First-principles data

| compound | space group | system | method | remark | result |
|---|---|---|---|---|---|
| Pd<sub>3</sub>Co(100) surface | I4/mmm | t<sub>film</sub> = 7.6 Å | LDA | - | density of states within about 0.2 eV of the Fermi level 1.558 states/eV per atom; spin polarisation near the Fermi level -64.71 %; largest spin moment on one atom 2.077 μB |
| Ir<sub>2</sub>Cr(001) surface | Cmcm | t<sub>film</sub> = 8.5 Å | PBEsol | - | density of states within about 0.2 eV of the Fermi level 1.141 states/eV per atom |
| Ag<sub>8</sub>Y | I4/mmm | - | SCAN+rVV10 | - | density of states within about 0.2 eV of the Fermi level 0.382 states/eV per atom |
| Ru3Pt2Ni | P3m1 | (11-20) surface, 8.1 Å film | HSE06 | - | density of states within about 0.2 eV of the Fermi level 0.840 states/eV per atom |
| Ti<sub>5</sub>Te<sub>4</sub>(101) surface | I4/m | t<sub>film</sub> = 13.8 Å | HSE06 | - | density of states within about 0.2 eV of the Fermi level 0.527 states/eV per atom |
| Hf6NiSe2 | P-62m | - | PBEsol | - | density of states within about 0.2 eV of the Fermi level 0.534 states/eV per atom; shear modulus (Hill average) 70.76 GPa; Young's modulus (Hill average) 182.1 GPa; elastic constant C11 230.2 GPa; elastic constant C12 92.82 GPa; elastic constant C13 104.5 GPa |
| PtSn<sub>2</sub>TaSe<sub>8</sub> | Pm | freestanding sheet, 2-layer-thick film | r²SCAN+rVV10 | - | density of states within about 0.2 eV of the Fermi level 0.229 states/eV per atom |
| Al<sub>5</sub>Rh<sub>6</sub>Hf(010) surface | Cmmm | t<sub>film</sub> = 6.3 Å | HSE06 | doubtful | density of states within about 0.2 eV of the Fermi level 0.602 states/eV per atom |
| Ga<sub>2</sub>MoTa<sub>3</sub>C<sub>2</sub> | P3m1 | - | vdW-DF3-opt1 | - | density of states within about 0.2 eV of the Fermi level 0.446 states/eV per atom |
| Ga<sub>3</sub>PdIr<sub>2</sub>(110) surface | P4/mmm | t<sub>film</sub> = 6.2 Å | r²SCAN+D3(BJ)+SOC | - | density of states within about 0.2 eV of the Fermi level 0.535 states/eV per atom |
| Cu<sub>5</sub>Pd<sub>6</sub>Ge(010) surface | Cmmm | t<sub>film</sub> = 18.9 Å | r2SCAN | doubtful | density of states within about 0.2 eV of the Fermi level 0.319 states/eV per atom |
| Ta3W5 | P4/mmm | (110) surface, 6.8 Å film | HISS | - | density of states within about 0.2 eV of the Fermi level 0.718 states/eV per atom |
| VHfCr<sub>2</sub>N<sub>4</sub>(11-20) surface | R3m | t<sub>film</sub> = 4.5 Å | PBEsol | - | density of states within about 0.2 eV of the Fermi level 0.421 states/eV per atom; spin polarisation near the Fermi level 32.77 %; largest spin moment on one atom 2.124 μB |
| Ba2ZnIn | Fm-3m | - | AM05 | - | density of states within about 0.2 eV of the Fermi level 0.754 states/eV per atom; mean Fermi velocity 4.861 10⁵ m/s |
| Co<sub>3</sub>Mn(0001) surface | R-3m | t<sub>film</sub> = 3.9 Å | r²SCAN+SOC | - | density of states within about 0.2 eV of the Fermi level 0.866 states/eV per atom; largest spin moment on one atom 3.790 μB; largest orbital moment on one atom, in size 0.090 μB |
| Sn<sub>4</sub>Pt<sub>2</sub>Mn(10-11) surface | R-3m | t<sub>film</sub> = 11.1 Å | r2SCAN | - | density of states within about 0.2 eV of the Fermi level 0.385 states/eV per atom; largest spin moment on one atom 4.191 μB |